BaCu (P63/mmc) / linear response in r2SCAN / λep (r2SCAN) 0.18
Ag2Pt (P-3m1) / r²SCAN / volume 16.3 A^3/atom
cubic AlP / r²SCAN / ρ_calc 2.34 g/cm3 / energy above the convex hull of competing phases -589 meV atom⁻¹ / cohesive energy 4.24 eV/atom; vs measured: density 2.4 g/cm³ (cubic, 300 K), cohesive energy 186.85 kcal/mol (sphalerite, heat of atomization from formation and evaporation heats)
BiK2Sn (Pbcm) / r2SCAN, from the Fermi surface / mean plasma frequency 2.14 eV
N4TaY3 (Cmmm) / r2SCAN, from the Fermi surface / mean plasma frequency 5.10 eV
O9ScV3 (P21/m) / Boltzmann equation in r2SCAN / ratio of coherence conductivity κc to total lattice thermal conductivity κL at 300 K (BTE with the r2SCAN functional) 13.64 % / ratio of the largest to the smallest principal lattice thermal conductivity at 300 K calculated with r2SCAN 1.23 / lattice thermal conductivity along the least conductive direction at 300 K (r2SCAN) 3.62 W/m·K / mean phonon Γ/ω (r2SCAN, 300 K) 2.2 % / orientation-averaged phonon thermal conductivity at 300 K from r²SCAN Boltzmann transport calculations 4.03 W/m·K
Hg3STe2 (Imm2) / r2SCAN+rVV10 / compression modulus 48 GPa
CsS3ScZn (Cmcm) / DD-r2SCANH with spin-orbit coupling / DD-r²SCANH Eg(min. direct) − Eg(fundamental) 0.07 eV
Cu3SbTe4 (I-42m) / Boltzmann equation in r2SCAN / ratio of coherence conductivity κc to total lattice thermal conductivity κL at 300 K (BTE with the r2SCAN functional) 1.58 % / r2SCAN BTE mode-averaged phonon linewidth normalized by frequency at 300 K 1.51 %
Ga2SiTe (I-42d) / HSE / theoretical band-gap energy 1.42 eV
HgO3Te (P-1) / r2SCANh / formation enthalpy -0.80 eV/atom; vs measured: HgO3Te (phase not stated): formation enthalpy -441.62 kJ/mol
Cu2MnTe3(10-1) slab (P21/m) / r²SCAN / surface energy per unit area 0.06 J/m²
Cd2Mg2Se3Te (C2) / r2SCAN+rVV10 / formation enthalpy -1.00 eV/atom
Al2Co3Fe(01-12) slab (P-3m1) / r2SCAN+rVV10 / surface energy per unit area 2.68 J/m²
CaF6Si (Fm-3m) / HSE / theoretical smallest direct gap 9.72 eV
AgBHg2Se4 (I-4) / HSE / theoretical smallest direct gap 0.66 eV